Q: What does TPSS give for In_Al (next to 3 Al and 5 Au) in orthorhombic Al5Au5Sr2 [No. 47] (1 in 10) (remark: doubtful: it includes the strain energy of another functional's geometry)?
A: The energy of substitution is 0.4 eV.

Q: What does PET-OMat-S (machine-learned potential) give for Hf2CrN3 [I4/mmm] (remark: without LO-TO splitting)?
A: The highest phonon wavenumber at q = 0 (without LO–TO splitting) is 670 cm⁻¹.

Task: estimate the HSE12 result for trigonal Al9CuMo2 [No. 149].
Answer: N(E) within ~0.4 eV of EF 0.364 states/eV per atom

Q: What does MACE-MPA-0 (machine-learned potential) give for ScSbO4 [Cmmm]?
A: The arithmetic mean of the Voigt and Reuss shear moduli is 84.12 GPa, the Hill Young's modulus EH is 214.9 GPa, the Voigt-Reuss-Hill Poisson ratio ν_VRH is 0.278, the longitudinal wave speed cL in a polycrystal is 7.252 km/s, the transverse sound velocity vt of the polycrystalline aggregate is 4.024 km/s and the elastic Debye temperature θD is 578.3 K.

Task: estimate the r2SCAN+rVV10 result for cubic Fe13Ge3 [No. 221].
Answer: N(E) within ~0.4 eV of EF 0.641 states/eV per atom, spin polarization around the Fermi energy -44.03 % and maximum site-projected spin moment 2.875 μB

Q: What does r²SCAN give for Mn_Ir in Cu3Au-type Ir3V (1 in 24)?
A: The energy of substitution is 0.3 eV.

Task: estimate the GGA-PBEsol result for monoclinic AlRbSe2 [No. 15].
Answer: volume per atom 31 Å^3/atom

Q: What does GGA-PBEsol give for tetragonal SnZn2GeAs4 [No. 82]?
A: The bulk modulus is 64 GPa.

Q: What does BEEF-vdW give for the (110) surface plane of monoclinic Ta2TiSe4 [No. 12] (13.1 Å film)?
A: The N(E) within ~0.2 eV of EF is 0.424 states/eV per atom, the spin polarization around the Fermi energy is 59.34 % and the maximum site-projected spin moment is 1.160 μB.

Task: estimate the SevenNet-l3i5 (machine-learned potential) result for orthorhombic CuAuLa2 [No. 31] (remark: without LO-TO splitting).
Answer: highest phonon wavenumber at q = 0 (without LO–TO splitting) 110 cm⁻¹

Q: What does HSE give for neutral Ga_Ta (3-fold site) in orthorhombic GaTa5B2 [No. 69] (32-atom cell)?
A: The N(E) within ~0.4 eV of EF is 0.352 states/eV per atom.

Task: estimate the HSE result for monoclinic AlIn7P2Sb6 [No. 6].
Answer: computed energy gap between occupied and unoccupied states 0.057 eV